Simulation summary

Ca₅Au₄Ge(110) (P4/mmm, no. 123), film 10.0 angstroms in thickness by optB88-vdW => electronic DOS in a window of about ±0.2 eV centered on the Fermi energy 0.584 states/eV per atom